Formula	Space group	Functional	Result
RbAuUTe₃	No. 63	r2SCAN+rVV10	maximum spin moment within an atomic sphere 2.18 μ_B; ΔE (lowest non-altermagnetic order minus lowest altermagnetic order) -14 meV per magnetic atom
Sr₂CoMoO₆	No. 14	r2SCAN+U	maximum spin moment within an atomic sphere 2.61 μ_B; ΔE (lowest non-altermagnetic order minus lowest altermagnetic order) -11 meV per magnetic atom
LiNi2TeO6	R3	r2SCAN+U	maximum spin moment within an atomic sphere 1.67 μ_B
Rb₂CaVF₆	No. 225	r2SCAN+U	maximum spin moment within an atomic sphere 2.27 μ_B
TiMn₄Sn	No. 216	r²SCAN	maximum spin moment within an atomic sphere 2.82 μ_B; ΔE (lowest non-altermagnetic order minus lowest altermagnetic order) -85 meV per magnetic atom
V₂Fe₃Si	No. 194	r²SCAN	maximum spin moment within an atomic sphere 2.08 μ_B; ΔE (lowest non-altermagnetic order minus lowest altermagnetic order) -148 meV per magnetic atom
CaY₂IrO₆	No. 14	r²SCAN	maximum spin moment within an atomic sphere 0.48 μ_B; ΔE (lowest non-altermagnetic order minus lowest altermagnetic order) -1.3 meV per magnetic atom
LaMnIrSi₂	No. 119	r²SCAN	maximum spin moment within an atomic sphere 3.31 μ_B
Pd2RuF8	C2/m	r²SCAN	maximum spin moment within an atomic sphere 1.32 μ_B
KUSi₂O₇	No. 127	r2SCAN+U	maximum spin moment within an atomic sphere 0.89 μ_B; ΔE (lowest non-altermagnetic order minus lowest altermagnetic order) -8.6 meV per magnetic atom
ScMn6AlGe5	P-6m2	r²SCAN	maximum spin moment within an atomic sphere 3.05 μ_B; ΔE (lowest non-altermagnetic order minus lowest altermagnetic order) -56 meV per magnetic atom
PuI3	R-3	r2SCAN+rVV10	maximum spin moment within an atomic sphere 4.92 μ_B